Computed values

Fe3Cd in Pm-3n by DFT-LDA -> volume 12.6 Å³/atom
RbZnAs in P63/mmc by GGA-PBEsol -> volume 27.8 Å³/atom
NbSe in P-6m2 by SOGGA -> volume 17.1 Å³/atom
CeAuSi in P63mc by GGA-PBEsol -> volume 21.2 Å³/atom
CsPbAs in R3m by HSE06 hybrid DFT -> volume 38.2 Å³/atom
YCoFeSi2 in I-4m2 by PET-OMat-S (machine-learned potential) -> volume 14.8 Å³/atom
BeCu2SiSe2S2 in Pm, 2 + 2 superlattice by r2SCAN meta-GGA -> volume 18.2 Å³/atom
Hg5ZnSeSTe4 in P3m1, 1 + 1 superlattice by GGA-PBEsol -> volume 30.9 Å³/atom